Compound, Space group, Case, Functional, Remark, Result, experiment
Mg4GaSn5, No. 123, +3% uniaxial strain along [110], DFT-PBEsol, -, mean atomic volume 23.2 Å³/atom, -
In4SnTe4, Pa-3, -, BEEF-vdW, -, ΔEf -0.28 eV/atom, -
Y4Pd3Pt, No. 123, -, MACE-MPA-0 (machine-learned potential), -, elastic constant C44 29.42 GPa; isotropic Poisson ratio (VRH) 0.342; longitudinal wave velocity of the polycrystalline aggregate 3.877 km s⁻¹; polycrystalline shear wave velocity 1.899 km s⁻¹; θD^el 227.6 K, -
Co6PtPd, No. 123, +2.4% uniaxial strain along [110], MACE-MPA-0 (machine-learned potential), -, mean atomic volume 12.3 Å³/atom, -
Au4Sn2BiSb, No. 69, -, DFT-PBEsol, -, a-axis length 8.040 Å; lattice parameter b 8.068 Å; lattice parameter c 11.44 Å; density 12.14 g/cm^3; average nearest-neighbour interatomic distance 2.827 Å, -
PtCo2PdNi4, No. 47, -1% uniaxial strain along [100], PBEsol+SOC, -, density of electronic states g(E) within roughly 0.2 eV on either side of the Fermi level 1.437 states/eV per atom; maximum spin magnetic moment on a single atom 1.768 μB; max. abs. orbital moment on a single atom 0.105 μB, -
In2Se, No. 164, -, optPBE-vdW, -, mean atomic volume 30.3 Å³/atom, -
CoPt7, No. 139, -, PBEsol+DMFT, -, largest long-lived d-shell local moment in the paramagnetic state 1.786 μB; maximum short-time (τ = 0) d-shell moment 2.000 μB; quasiparticle mass renormalization 2.463, -
Cu3GaTe4, No. 121, -, DFT-HSE06, -, mean atomic volume 26.3 Å³/atom, -
Hf2VB6, No. 191, -, DFT-r2SCAN, -, bulk elastic modulus 264 GPa, -
Ni3Ga, No. 139, -, OFR2, -, calculated band gap 0.00 eV, "Ni3Ga (Cu3Au type, Pm-3m): band gap = 0 eV (a metal, no gap)"
TiS, No. 194, at 3 GPa, TASK, "doubtful: the average over energy may be far from the value at the Fermi level itself, and can even change the other way", density of electronic states g(E) within roughly 0.2 eV on either side of the Fermi level 0.591 states/eV per atom, -
GaIn3AlN5, No. 160, -2.25% uniaxial strain along [11-20], DFT-PBEsol, -, E_strain 4.026 meV atom⁻¹; uniaxial stress σ (positive in tension) -4.245 GPa, -
Ga4B3N7, R3, -, MACE-MPA-0 (machine-learned potential), -, elastic constant C44 114.4 GPa; isotropic Poisson ratio (VRH) 0.254; calculated Vickers hardness (empirical relation) 19.25 GPa; longitudinal wave velocity of the polycrystalline aggregate 8.360 km s⁻¹; polycrystalline shear wave velocity 4.802 km s⁻¹; θD^el 769.6 K, -
SnSi4O9, No. 5, at 6 GPa, DFT-HSE06, -, longest O bond length in the first coordination shell 1.824 Å; relative volume change -4.249 %, -
Bi3S3Te2, No. 139, -, rev-vdW-DF2, -, calculated band gap 0.00 eV, -